According to DFT (r2SCAN), PdTi₃N (space group Imma, #74) (remark: metallic, and in good metals electrons carry most of the heat) has a Pugh ratio (K/G) of 2.33, a speed of longitudinal sound waves of 6.94 km/s, a shear-wave speed c_s of 3.62 km/s, a mean acoustic wave velocity of 4.05 km/s, a characteristic Debye temperature Θ of 504 K and a theoretical minimum κ_L of 1.4 W/m·K.
At the DFT (r2SCAN) level, Sr2CuNSe (space group P4/mmm) shows a CBM effective mass of 0.38 m_e.